Simulation summary

With PBEsol, we obtain for the band of the antisymmetric Si-O stretch of OH bonded to Si (mixed with the bend of OH bonded to Si; one mode per cell) at the reacting site before the step O-H* + SiMe3Cl → O-SiMe3* + HCl on amorphous SiO2 with a surface OH density of 4.1 nm⁻² (1.5 nm² surface cell) (remark: such values missed their lab check in r2SCAN+rVV10; one small patch, and a learned potential made the glass) a harmonic wavenumber of 1019 cm-1.
With r²SCAN+rVV10, we obtain for a loss peak (mostly the O-H stretch of OH bonded to Ga) in the infrared difference spectrum (after less before, reacting groups only, field normal to the surface, 20 cm-1 line width) of the step O-H* + O-ZnEt* → (O)2Zn* + C2H6 (earlier: ZnEt2 binds at O-H and loses Et as C2H6) on amorphous InGaZnO4 with a surface OH density of 6.9 nm⁻² (1.2 nm² surface cell) (remark: such values missed their lab check in r2SCAN+rVV10; one small patch, and a learned potential made the glass; the product may have lower forms) a harmonic wavenumber of 3813 cm-1.
Calculations on the band of the Hf-N stretch of NH2 bonded to Hf (the higher in wavenumber of 2 such; one mode per cell) at the reacting site after the step N-HfCl2(NH2)* + NH3 → N-HfCl(NH2)2* + HCl (earlier: HfCl4 binds at N-H and loses Cl as HCl, then NH3 replaces the grafted group's Cl with NH2, releasing HCl) on β-Si3N4(0001) with 6.0 NH2 and 6.0 NH per nm² (1.5 nm² cell) with r²SCAN+rVV10 (remark: such values missed their lab check in r2SCAN+rVV10; the product may have lower forms; less sure, as it couples to atoms that were held) yield a harmonic wavenumber of 545 cm-1.
With RPBE at r²SCAN's lattice, we obtain for an yttrium dopant on a lanthanum site neighboring an interstitial hydrogen atom in hexagonal lanthanum oxide (charge -1, Cs symmetry, local vibrational mode: the highest of 4) a harmonic wavenumber (70-site cell, one k-point) of 986 cm-1.
Calculations on the band of the torsion of CH3 bonded to C (2 modes per cell) at the reacting site after the step Si-H* + Mo(NtBu)2(NMe2)2 → Si-Mo(NtBu)2(NMe2)* + HNMe2 on (2×1)-reconstructed Si(100) surface with each dimer atom capped by a single H (1.2 nm² surface cell) with PBEsol (remark: the product may have lower forms) yield a harmonic wavenumber (intensity-weighted mean) of 269 cm-1.
Calculations on the band of the antisymmetric Ru-O stretch of O bonded to Al and three Ru (one mode per cell) at the reacting site after the step AlMe3 → AlMe2* + Me* on Ru(0001), with a quarter layer of O in hcp hollows (2×2) (1.0 nm² cell) with rev-vdW-DF2 (remark: such values missed their lab check in r2SCAN+rVV10; the product may have lower forms) yield a harmonic wavenumber of 319 cm-1.
With rev-vdW-DF2, we obtain for the band of the O-H stretch of OH bonded to Hf (one mode per cell) at the reacting site before the step O-H* + TaCl5 → O-TaCl4* + HCl on hydroxyl-terminated monoclinic HfO2(-111) with 2.3 terminal and 2.3 bridged OH per nm² (1.3 nm² surface cell) (remark: such values missed their lab check in r2SCAN+rVV10) a harmonic wavenumber of 3684 cm-1.
Calculations on a hafnium dopant on a zirconium site neighboring a nitrogen dopant on an oxygen site in monoclinic zirconia in #14 (charge +4, at a 3-fold site of O, C1 symmetry, local vibrational mode: the highest of 2) with PBEsol at r²SCAN's lattice (remark: its lab check passed, but had no case like this) yield a harmonic wavenumber of 1100 cm-1.
With PBEsol, we obtain for the band of the bend of CH bonded to two C, Ir and Ru (mixed with the C-C stretch of CH bonded to two C and Ru; wag of CH2 bonded to C and Ir; the highest in wavenumber of 3 such; one mode per cell) at the reacting site after the step Ru(EtCp)2 → C14H17Ru* + H* (Ru(EtCp)2 dissociates at a C-H bond of an ethyl's CH3) on Ir(111) (clean) (1.0 nm² surface cell) (remark: such values missed their lab check in r2SCAN+rVV10; the product may have lower forms) a harmonic wavenumber of 1121 cm-1.
Calculations on the band of the bend of CH bonded to two C and Ru (mixed with the C-C stretch of CH bonded to two C and Ru; the 3rd highest in wavenumber of 5 such; 2 modes per cell) at the reacting site after the step O-H* + RuCp2 → O-Ru(C5H5)* + CpH on hydroxylated α-Al2O3(0001), with 15.3 bridging OH per nm² (1.4 nm² cell) with PBEsol (remark: such values missed their lab check in r2SCAN+rVV10; the product may have lower forms) yield a harmonic wavenumber (intensity-weighted mean) of 970 cm-1.
Calculations on an aluminum dopant on a gallium site neighboring interstitial nitrogen in GaN (gallium nitride) (charge +1, Cs symmetry, local vibrational mode: the 2nd highest of 6, mainly a stretch of N-Al) with r2SCAN (remark: may lie within the host's longitudinal optical band) yield a harmonic wavenumber of 772 cm-1 and a harmonic wavenumber (¹⁵N in place of ¹⁴N at an N 1.85 Å from the defect's Al) of 765 cm-1.